At the HSE06 on r²SCAN+rVV10 geometries level, Nb-doped 180° (100) domain wall (Nb on the Hf site) in the polar orthorhombic Pca2_1 phase of HfO2 (with the tetragonal pattern kept and the polar layers in register, charge +1, defect at (0, 0, 0) of the non-polar parent's cell, one defect per 51 Å² of wall, wall moving with oxygen staying in its cation tetrahedron) (remark: not checked against measurements; the fixed cell favours places midway through a step; depends on the cell's width; uncorrected for its images' field, which can attract the wall) shows an activation energy of the single wall step that crosses the defect, taken in the easier direction of 0.585 eV, a barrier to the wall stepping through the defect in the less favorable direction of 0.586 eV, a ΔE_barrier for the DW to pass the defect, overall, easier direction of 0.585 eV and a highest overall energy barrier for domain-wall motion past the defect in the harder direction of 0.586 eV.

At the HSE level, V_O–N complex near the a-Al2O3/a-In3GaZn2O8 interface (5.2 Å into the amorphous Al2O3 from interface 1) (remark: one site in one model; a nearby site is lower; a lower state of another sort isn't counted; a lower structure may be missing; not checked against measurements) shows a N binding energy with EF at the valence band edge of a-In3GaZn2O8 (free-atom reference, positive = bound) of 0.77 eV, an Eb(N) at EF = midgap of a-In3GaZn2O8 (vs. free N atom, Eb > 0 means bound) of 1.90 eV and a dissociation energy for release of a free N atom, EF = E_CBM of a-In3GaZn2O8 of 4.07 eV.